| formula | space group | case | theory | remark | computed largest spacing between adjacent energy levels near the Fermi level [eV] | computed gap between the highest occupied and lowest unoccupied levels [eV] | expt. |
|---|---|---|---|---|---|---|---|
| Ba<sub>3</sub>HfTi<sub>2</sub>O<sub>9</sub> (barium hafnium titanium oxide) | No. 164 | - | DFT-PBEsol | - | 2.206 | 2.206 | - |
| ordered ZnS<sub>0.25</sub>Te<sub>0.75</sub> | No. 121 | - | mBJ | - | 2.464 | 2.464 | - |
| Ca<sub>2</sub>Bi<sub>2</sub>Se<sub>5</sub> (calcium bismuth selenide) | No. 164 | - | HSE06+D3(BJ) | - | 1.464 | 1.464 | - |
| rutile GeO2 | P42/mnm | Pb substituting for Ge, 1 in 8 | DFT-HSE06 | - | 3.031 | 3.031 | undoped GeO2 (rutile, P42/mnm): optical gap = 5.35 eV (direct-allowed transition) |
| Ca<sub>2</sub>LiNSe | No. 123 | Va<sub>N</sub> (q = 0), 40 atoms/cell | DFT-r2SCAN | - | 0.584 | 0.000 | - |
| ordered Ga<sub>0.875</sub>Al<sub>0.125</sub>Sb | No. 160 | - | DFT-HSE06 | - | 0.845 | 0.845 | - |
| Zn2NI | Pnma | Br substituting for I, 1 in 8 | GW (G0W0 from r2SCAN) | - | 3.123 | 3.123 | - |
| CdTlAsBr<sub>6</sub> | No. 149 | O<sub>i</sub> (q = 0), 27 atoms/cell | DD-PBE0 | - | 3.037 | 3.037 | - |
| Sc<sub>2</sub>Se<sub>3</sub> (scandium selenide) | No. 15 | Va<sub>Sc</sub> (q = 0) (site 1 of 2), 30 atoms/cell | DFT-HSE06 | - | 1.445 | 0.000 | undoped Sc2Se3 (Fddd): band gap = 2.13 eV |
| Mg<sub>2</sub>SiO<sub>4</sub> | No. 36 | - | M06 | - | 7.848 | 7.848 | Mg2SiO4 (forsterite, Pnma): band gap = 8.7 eV (300 K, normal-incidence specular reflectance) |
| Al<sub>3</sub>InAs<sub>3</sub>Sb | No. 156 | Sb<sub>As</sub> (q = 0) (next to 4 Al), 32 atoms/cell | DFT-PBEsol | - | 0.456 | 0.456 | - |
| ordered Ba<sub>0.25</sub>Sr<sub>0.75</sub>O | No. 221 | Br<sub>O</sub> (next to 2 Ba and 4 Sr), 1 out of 16 | DFT-r2SCAN | doubtful: the moment doesn't fit the electron count, so bands are partly filled on this k-mesh | 2.749 | 0.000 | - |